| compound | space group | system | method | remark | result |
|---|---|---|---|---|---|
| Na2CdZn3AlGaTe8 | P1, No. 1 | - | GGA-PBEsol | - | compression modulus 36 GPa |
| W2Zr2S7Se | P3m1, No. 156 | - | r2SCAN+D3(BJ) | - | formation enthalpy -1.2 eV atom⁻¹ |
| La2NiZnSi2 | Pmm2, No. 25 | - | GGA-PBEsol | doubtful: it relaxed to a cell whose proportions differ from the given one's by over 8% | V/N 21 Å3/atom |
| ScNi4Au | F-43m, No. 216 | +3.6% strain applied along the [111] axis | PET-MAD-S 1.6 (machine-learned potential) | - | V/N 13 Å3/atom |